Computed values

When melt-quenched amorphous B$_{20}$C$_{75}$Si$_{5}$ (2.945 g/cc) is calculated with r2SCAN+rVV10 (remark: a learned potential made the glass), the harmonic heat capacity (100 K) is 0.0938 J/(g K), the harmonic heat capacity (150 K) is 0.236 J/(g K), the harmonic heat capacity (200 K) is 0.409 J/(g K), the harmonic heat capacity (250 K) is 0.590 J/(g K), the harmonic heat capacity (300 K) is 0.763 J/(g K) and the harmonic heat capacity (400 K) is 1.06 J/(g K).
When melt-quenched amorphous SiO$_{2}$-SrO-Al$_{2}$O$_{3}$ (molar ratio 47.7:38.6:13.6) is calculated with a learned potential, the density is 3.239 g/cm³, the number density is 68.138 atoms/nm³ and the mean coordination of the cations is 5.024.
When melt-quenched amorphous GeO$_{2}$-Nb$_{2}$O$_{5}$-SiO$_{2}$ (molar ratio 52.4:19:28.6) is calculated with r2SCAN+rVV10 (remark: a learned potential made the glass; the cells have voids), the mean Born charge (Ge) is 3.54 e, the mean Born charge (Nb) is 5.28 e, the mean Born charge (O) is -1.91 e and the mean Born charge (Si) is 3.61 e.
We ran r²SCAN on amorphous Zr31Cu27Mo26N16 (remark: a learned potential made the glass; this method failed its lab check) and found that its total thermal conductivity (100 K) is 1.80 W/(m K), its total thermal conductivity (150 K) is 2.53 W/(m K), its total thermal conductivity (200 K) is 3.22 W/(m K), its total thermal conductivity (250 K) is 3.89 W/(m K), its total thermal conductivity (400 K) is 5.85 W/(m K) and its total thermal conductivity (500 K) is 7.17 W/(m K).